{"formula": "HfTaSSe3", "sg": "P3m1", "case": "neutral Hf vacancy, 24-atom cell", "xc": "LDA", "density of states within about 0.4 eV of the Fermi energy [states/eV per atom]": 0.641}